DFT results

SevenNet-l3i5 (machine-learned potential) run on Ag3Pt (space group Pm-3m), (001) biaxial strain, ε∥ = +2.25%, ε⊥ = 0 finished: lowest zone-center optical phonon frequency (negative if imaginary) = 98.07 cm^-1
PET-OMat-S (machine-learned potential) run on Al2PAs (space group R3m), biaxial ε∥ = -2.4%, (0001) plane finished: ΔE vs. the undeformed cell = 13.71 meV/atom, average in-plane stress (tensile positive) = -4.289 GPa